Calculated properties

1. clean β-Ga2O3(010) surface, surface Ga atom (bonded to 3 O, and to F of the adsorbate; 0.1 Å below the adsorbate-free surface's top heavy atom; one of 3 alike) beside reacted NF3 (split into NO (with O from the slab, with no bond to the surface) and 3 × F (on Ga)), θ = 0.73 nm⁻²: r2SCAN ΔSCF on r2SCAN+rVV10 geometries (remark: its lab check passed, but had no case like this; the surface is metastable, as it has a lower form; its calibration, in a metal, may not carry over; other products may be lower) core-level Ga 2p3/2 binding energy (from the vacuum level of the adsorbate-free surface, calibrated to one measured line) 1123.50 eV
2. bare GaN(10-10), surface Ga atom (bonded to 3 N, and to O of the adsorbate; 0.1 Å below the adsorbate-free surface's top heavy atom; one of 2 alike) beside reacted H2O2 (split into HO2 (on Ga) and H (on N)), coverage 1.01 per nm²: HSE06 ΔSCF on r2SCAN+rVV10 geometries (remark: its lab check passed, but had no case like this; its calibration, in a metal, may not carry over; other products may be lower) core-level Ga 2p3/2 binding energy (from the vacuum level of the adsorbate-free surface, calibrated to one measured line) 1121.96 eV
3. Al2O3 (amorphous, bare surface), Ga atom (in C2H6Ga; bonded to 2 C, and to 2 O of the surface) of reacted GaMe3 (split into C2H6Ga (on O) and CH3 (on Al)), θ = 0.90 nm⁻²: r2SCAN ΔSCF on r2SCAN+rVV10 geometries (remark: its lab check passed, but had no case like this; one small patch, and a learned potential made the glass; its calibration, in a metal, may not carry over; other products may be lower) core-level Ga 2p3/2 binding energy (from the vacuum level of the adsorbate-free surface, calibrated to one measured line) 1122.90 eV
4. Si0.5Ge0.5(100)-(2×1), with one Cl on each dimer atom, Ga atom (in C2H6Ga; bonded to 2 C, and to 2 Cl of the surface) of reacted GaMe3 (split into C2H6ClGa (with Cl from the slab, on Cl) and CH3 (on Ge)), coverage 0.82 per nm²: r2SCAN ΔSCF on r2SCAN+rVV10 geometries (remark: its lab check passed, but had no case like this; one random arrangement of the alloy; its calibration, in a metal, may not carry over; other products may be lower) core-level Ga 2p3/2 binding energy (from the vacuum level of the adsorbate-free surface, calibrated to one measured line) 1123.00 eV
5. bare GaAs(110), surface Ga atom (bonded to 3 As, and to C of the adsorbate; 0.1 Å below the adsorbate-free surface's top heavy atom) beside reacted GaEt3 (split into C4H10Ga (on As) and C2H5 (on Ga)), coverage 0.74 per nm²: HSE06 ΔSCF on r2SCAN+rVV10 geometries (remark: its lab check passed, but had no case like this; its calibration, in a metal, may not carry over; other products may be lower) core-level Ga 2p3/2 binding energy (from the vacuum level of the adsorbate-free surface, calibrated to one measured line) 1121.43 eV
6. Ru(0001) surface with a monolayer of hydrogen adsorbed at fcc hollow sites, Ga atom (in a molecule with no bond to the surface; bonded to 3 C) of intact adsorbed GaEt3, θ = 0.99 nm⁻²: RPBE ΔSCF on r2SCAN+rVV10 geometries (remark: its lab check passed, but had no case like this; its calibration, in a metal, may not carry over; a charge-transfer final state, so the main line may lie higher) core-level Ga 2p3/2 binding energy (from the Fermi level, calibrated to one measured line) 1116.16 eV
7. hydroxylated rutile SnO2(110) with 4.7 terminal and 4.7 bridging OH per nm², Ga atom (in CH3Ga; bonded to C, and to 4 O of the surface) of the adsorbed product of the step O-H* + O-GaMe2* → (O)2GaMe* + CH4 (earlier: GaMe3 binds at O-H and loses Me as CH4), θ = 0.78 nm⁻²: PBEsol ΔSCF on r2SCAN+rVV10 geometries (remark: its lab check passed, but had no case like this; its calibration, in a metal, may not carry over; the product may have lower forms) core-level Ga 2p3/2 binding energy (from the vacuum level of the adsorbate-free surface, calibrated to one measured line) 1122.84 eV
8. amorphous InGaZnO4 with 6.9 OH per nm², surface Ga atom (bonded to 3 O, and to O of the adsorbate; 1.5 Å below the adsorbate-free surface's top heavy atom) beside the adsorbed product of the step O-Ta(NtBu)(NEt2)2* + H2O → O-Ta(NtBu)(NEt2)(OH)* + HNEt2 (earlier: Ta(NtBu)(NEt2)3 binds at O-H and loses NEt2 as HNEt2), coverage 0.86 per nm²: PBEsol ΔSCF on r2SCAN+rVV10 geometries (remark: its lab check passed, but had no case like this; one small patch, and a learned potential made the glass; the surface is metastable, as it has a lower form; its calibration, in a metal, may not carry over; the product may have lower forms) core-level Ga 2p3/2 binding energy (from the vacuum level of the adsorbate-free surface, calibrated to one measured line) 1122.01 eV
9. clean In0.5Ga0.5As(110) surface, surface Ga atom (bonded to 3 As, and to N of the adsorbate; 0.6 Å below the adsorbate-free surface's top heavy atom) beside intact adsorbed NH3, θ = 0.69 nm⁻²: PBEsol ΔSCF on r2SCAN+rVV10 geometries (remark: its lab check passed, but had no case like this; the alloy is an ordered stand-in; its calibration, in a metal, may not carry over) core-level Ga 2p3/2 binding energy (from the vacuum level of the adsorbate-free surface, calibrated to one measured line) 1121.66 eV